Pb3Ta2S4 [R-3m] by r²SCAN+rVV10 → cell volume per atom 22.6 Å³/atom
Bi4Sb3Cl21 [R3] by r²SCAN+rVV10 → cell volume per atom 29.1 Å³/atom